formula	space group	system	method	remark	result
Mn1 Ni2(001) surface	I4_1/amd	21.5 Å film	DFT-r2SCAN	doubtful: it includes the strain energy of another functional's geometry	surface energy 2.09 J/m²
C4 V1 W3	Fmm2	-	DFT-r2SCAN	-	DOS near EF (about ±0.4 eV) 0.441 states/eV per atom
Nb4 S4 Se3 Te1	Pm	-	rVV10	-	density ρ 5.453 g/cm^3; average nearest-neighbor distance ⟨dNN⟩ 2.582 Å; length of lattice vector a 6.000 Å; cell length b 3.424 Å; cell parameter along the c axis 12.98 Å; lattice angle β of the conventional cell 99.13 degrees
NbSn5	Pmma	neutral Nb-on-Sn antisite (10-fold site), 24-atom cell	DFT-HSE06	-	DOS near EF (about ±0.4 eV) 0.380 states/eV per atom